Calculated properties

Formula	Symmetry	Case	Method	Peak figure of merit with electrons at 900 K for the lattice scaled from 300 K
CdMgO2	Pna2_1, #33	temperature: 900, bands: hse06, carriers: electrons, doping: 19	derived from AMSET without the carriers' screening of phonons (r2SCAN's bands fitted to HSE06's, with spin-orbit coupling), and from the phonons' Boltzmann equation (r2SCAN)	0.0733